Calculated properties

formula & space group & method & result \\
\hline
trisodium nitride & P6/mmm & DFT (r2SCAN) & sunlight absorbed by an opaque piece 74 %; daylight through a 10 nm film 63 %; width of hyperbolic range 0.00 eV; mean interband ε2 from 800 to 2500 nm 5.4 \\
ZrNiRhAl & F-43m & DFT (r2SCAN) & sunlight absorbed by an opaque piece 48 %; daylight through a 10 nm film 32 %; mean interband ε2 from 800 to 2500 nm 51 \\
Ba$_{3}$CaTe$_{2}$O$_{9}$ & P-3m1 & DFT (r2SCAN) & sunlight absorbed by an opaque piece 78 %; daylight through a 10 nm film 91 %; width of hyperbolic range 0.00 eV; mean interband ε2 from 800 to 2500 nm 6.7 \\
Nd2Mn3Cu9As7 & P-6 & DFT (r2SCAN) & sunlight absorbed by an opaque piece 49 %; daylight through a 10 nm film 20 %; width of hyperbolic range 0.00 eV; mean interband ε2 from 800 to 2500 nm 18 \\
wurtzite mercury(II) telluride & - & r²SCAN+rVV10 & sunlight absorbed by an opaque piece 66 %; daylight through a 10 nm film 44 %; width of hyperbolic range 0.00 eV; mean interband ε2 from 800 to 2500 nm 3.6 \\
NbRuIrZn & F-43m & DFT (r2SCAN) & sunlight absorbed by an opaque piece 44 %; daylight through a 10 nm film 14 %; mean interband ε2 from 800 to 2500 nm 24 \\
AgIn3As2Te2 & P-4m2 & r²SCAN+rVV10 & sunlight absorbed by an opaque piece 67 %; daylight through a 10 nm film 41 %; width of hyperbolic range 0.00 eV; mean interband ε2 from 800 to 2500 nm 2.8 \\
CdBi$_{2}$ & I4$_{1}$22 & r²SCAN+rVV10 & sunlight absorbed by an opaque piece 40 %; daylight through a 10 nm film 11 %; width of hyperbolic range 0.00 eV; mean interband ε2 from 800 to 2500 nm 21 \\
α-Na$_{2}$MgPb & - & DFT (r2SCAN) & sunlight absorbed by an opaque piece 49 %; daylight through a 10 nm film 19 %; width of hyperbolic range 0.00 eV; mean interband ε2 from 800 to 2500 nm 10 \\
Cs$_{3}$Tl$_{2}$MgBr$_{9}$ & P-3m1 & r²SCAN+rVV10 & sunlight absorbed by an opaque piece 83 %; daylight through a 10 nm film 82 %; width of hyperbolic range 0.00 eV; mean interband ε2 from 800 to 2500 nm 4.6 \\
ScPtP & Pnma & DFT (r2SCAN) & sunlight absorbed by an opaque piece 52 %; daylight through a 10 nm film 20 %; width of hyperbolic range 0.00 eV; mean interband ε2 from 800 to 2500 nm 16 \\
Au$_{2}$P$_{2}$S$_{6}$ & C2/m & r²SCAN+rVV10 & sunlight absorbed by an opaque piece 69 %; daylight through a 10 nm film 70 %; width of hyperbolic range 0.72 eV; mean interband ε2 from 800 to 2500 nm 11 \\
Ti3Ni4Si4 & Immm & DFT (r2SCAN) & sunlight absorbed by an opaque piece 46 %; daylight through a 10 nm film 22 %; width of hyperbolic range 0.00 eV; mean interband ε2 from 800 to 2500 nm 35 \\
BaBi$_{2}$ & P2$_{1}$/m & r²SCAN+rVV10 & sunlight absorbed by an opaque piece 52 %; daylight through a 10 nm film 23 %; width of hyperbolic range 0.00 eV; mean interband ε2 from 800 to 2500 nm 17 \\
Li$_{2}$SrAg$_{2}$Sb$_{2}$ & R-3m & DFT (r2SCAN) & sunlight absorbed by an opaque piece 60 %; daylight through a 10 nm film 26 %; width of hyperbolic range 0.00 eV; mean interband ε2 from 800 to 2500 nm 1.2 \\
FrKSb$_{3}$ & Fmmm & r²SCAN+rVV10 & sunlight absorbed by an opaque piece 72 %; daylight through a 10 nm film 58 %; width of hyperbolic range 0.00 eV; mean interband ε2 from 800 to 2500 nm 6.5 \\
Ba3Ag2As4 & C2/m & r²SCAN+rVV10 & sunlight absorbed by an opaque piece 60 %; daylight through a 10 nm film 43 %; width of hyperbolic range 0.00 eV; mean interband ε2 from 800 to 2500 nm 15 \\
Li(O$_{2}$)$_{4}$ & R-3m & DFT (r2SCAN) & sunlight absorbed by an opaque piece 72 %; daylight through a 10 nm film 95 %; width of hyperbolic range 0.56 eV; mean interband ε2 from 800 to 2500 nm 4.6 \\
CaAgBi & Pnma & r²SCAN+rVV10 & sunlight absorbed by an opaque piece 54 %; daylight through a 10 nm film 20 %; width of hyperbolic range 0.00 eV; mean interband ε2 from 800 to 2500 nm 5.3 \\